Computed values

| Formula | Symmetry | Case | Theory | Remark | Result |
|---|---|---|---|---|---|
| Na$_{2}$UO$_{2}$(P$_{2}$O$_{7}$) | Pna2$_{1}$ | native O interstitial | r²SCAN with HSE06 band edges | - | no. of unpaired electrons for defect charge +1 1; no. of unpaired electrons for defect charge 0 0.00; no. of unpaired electrons for defect charge -2 0.00 |
| AcCl3 | P63/m | Sr on Ac's site | r²SCAN+rVV10 with HSE06 band edges | further charges may be stable | no. of unpaired electrons for defect charge 0 1; no. of unpaired electrons for defect charge -1 0.00 |
| Mg3As2 | Ia-3 | Mg vacancy | r²SCAN with HSE06 band edges | - | no. of unpaired electrons for defect charge -1 1; no. of unpaired electrons for defect charge -2 0.00 |
| Wadsley–Roth Nb$_{9}$O$_{21}$(PO$_{4}$) | I-4 | H at an interstitial site | r²SCAN with HSE06 band edges | further charges may be stable; By its imaginary polar vibration the perfect crystal would distort at 0 K, and these numbers are for the undistorted form | no. of unpaired electrons for defect charge +1 0.00; no. of unpaired electrons for defect charge 0 1 |